With r²SCAN, we obtain for Y5Pd4Ga in P4/mmm, no. 123 a calculated band-gap energy of 0.00 eV.